DFT results

Q: What does DFT (PBE) give for the (010) surface of VCoCu [Imm2] (3.5 Å film)?
A: The work function is 4.04 eV.

Q: What does DFT (PBEsol) give for the (110) surface plane of NaBi [No. 123] (12.0 Å thin film)?
A: The work function is 3.57 eV.

Task: estimate the vdW-DF-cx result for a free-standing 2D crystal of AuScSSe [No. 156] (2 ML) (remark: doubtful).
Answer: work function 5.14 eV

Task: estimate the DFT (PBE) result for neutral V_{W} (site 1 of 2) in a sheet of W₂MoS₆ (27 atoms/cell).
Answer: work function 5.46 eV

Q: What does DFT (PBEsol) give for the (010) surface plane of Sc₃CoC₄ [No. 71] (8.6 Å thin film)?
A: The work function is 4.11 eV.

Task: estimate the DFT (PBE) result for the (110) surface of WGeSi [I4mm] (11.6 Å film).
Answer: work function 4.35 eV

Task: estimate the DFT (PBEsol) result for the (100) surface plane of InBi [No. 129] (12.4 Å thin film).
Answer: work function 4.03 eV

Q: What does DFT (r2SCAN) give for Pb_{Bi} (site 2 of 2) in a sheet of Bi₂InSbS₂Te₄ (substituted fraction x = 1/4)?
A: The work function is 5.57 eV.

Q: What does DFT (r2SCAN) give for the (100) surface plane of LaRh₂B₂C [No. 139] (5.8 Å thin film)?
A: The work function is 3.89 eV.

Q: What does DFT (PBE) give for the (100) surface plane of alpha-Nb₂C [No. 62] (16.3 Å thin film)?
A: The work function is 3.30 eV.

Q: What does DFT (PBE) give for a free-standing 2D crystal of Nb₃SnS₈?
A: The work function is 5.40 eV.

Q: What does DFT (PBE) give for the (010) surface plane of ordered TiSi₀.₅Ge₀.₅ [No. 187] (5.2 Å thin film)?
A: The work function is 3.52 eV.